Computed values

crystal & space group & system & functional & remark & top optical phonon [cm⁻¹] \\
\hline
Ta$_5$W & P4/mmm & - & HSEsol & without LO-TO splitting & 180 \\
CdZn3S3Te & P3m1 & -1.5% uniaxial strain along [1-100] & Stillinger-Weber (force field) & without LO-TO splitting & 445 \\
SrPdO$_3$ & C2/m & - & r2SCAN+D3(BJ)-ATM & without LO-TO splitting & 623 \\
wurtzite-derived ZnSiN$_2$ & - & +1.8% [001]/[100] shear strain & DFT (PBEsol) & without LO-TO splitting & 922 \\